DFT-PBEsol run on Al6In2P5As3 (P3m1, trigonal), neutral In(P) (site 5 of 5), pure-element reservoirs, 48-atom supercell finished: formation energy E_f = 3.78 eV